- Y6BiSb2As3 (C2/m): HSE06 hybrid DFT calculated electronic band gap Eg with SOC included 0.00 eV
- CsK2Au3As2 (R-3m): r²SCAN+rVV10 shifted to the HSE06 gap calculated E_onset − Eg 0.04 eV, lowest photon energy with direct absorption coefficient α_dir ≥ 10 μm⁻¹ 2.12 eV, optical absorption coefficient for vertical transitions at a wavelength of 589 nm 9.6 per μm, limiting efficiency of a 0.5-micrometre-thick solar cell based on the direct absorption spectrum 30.6 %
- CoGaF5 (C2/c): r²SCAN+U shifted to the HSE06 gap refractive index in the long-wavelength limit 1.49, ε∞ 2.22, optical constant n at 589 nm 1.50, birefringence in the long-wavelength limit 0.014, birefringence value (Δn) at λ = 589 nm 0.015, Vd 74
- Sc3MgAu4 (R-3m): r2SCAN meta-GGA n(Sc 3d) per atom summed over filled states 1.9, normalized first moment of the occupied Sc 3d projected density of states about EF -2.52 eV, n(Au 5d) per atom summed over filled states 9.6, normalized first moment of the occupied Au 5d projected density of states about EF -5.19 eV
- Li4ZrF8 (Pnma): r²SCAN + spin-orbit coupling spin-splitting energy ΔE (VB) 0.00 meV, VB spin-splitting coefficient α 0.00 eV Å, spin-orbit-induced spin splitting in the conduction band 0.00 meV, conduction-band spin-splitting coefficient α 0.00 eV Å
- CaTiRuO6 (P-3): r2SCAN meta-GGA N(EF) 0.46 per eV per atom
- CaMn2Sb2 (P-3m1): r²SCAN+rVV10 11 component of the elastic stiffness tensor in Voigt notation 88.4 GPa, 12 component of the elastic stiffness tensor in Voigt notation 31.3 GPa, 13 component of the elastic stiffness tensor in Voigt notation 28.7 GPa, 33 component of the elastic stiffness tensor in Voigt notation 81.5 GPa, 44 component of the elastic stiffness tensor in Voigt notation 29.7 GPa, 14 component of the elastic stiffness tensor in Voigt notation 8.7 GPa
- LiSO3F (C2/m): r²SCAN+rVV10 shifted to the HSE06 gap refractive index in the long-wavelength limit 1.50, ε∞ 2.25, optical constant n at 589 nm 1.51, birefringence in the long-wavelength limit 0.063, birefringence value (Δn) at λ = 589 nm 0.065, Vd 91
- AuCu3-type UAl3: r2SCAN meta-GGA bulk modulus B 88 GPa
- Sr3PtCu (P21/m): r2SCAN meta-GGA R at λ = 450 nm 38 %, R at λ = 550 nm 44 %, R at λ = 633 nm 47 %, R at λ = 650 nm 47 %
- SrCoGe2 (R-3m): r2SCAN meta-GGA n(Co 3d) per atom summed over filled states 8.0, normalized first moment of the occupied Co 3d projected density of states about EF -1.73 eV, n(Ge 4s) per atom summed over filled states 1.5, normalized first moment of the occupied Ge 4s projected density of states about EF -8.69 eV, n(Ge 4p) per atom summed over filled states 3.1, normalized first moment of the occupied Ge 4p projected density of states about EF -3.13 eV
- Mg5AuIn4 (P4/mmm): r2SCAN meta-GGA plasma frequency 8.53 eV, rms Fermi velocity ⟨v_F²⟩^(1/2) 12.8 ×10⁵ m/s, figure of merit ρ0λ 9.17 ×10⁻¹⁶ Ω m², smallest principal plasma frequency 7.33 eV, largest principal plasma frequency 9.07 eV, ρ0λ along the best axis 8.29 ×10⁻¹⁶ Ω m²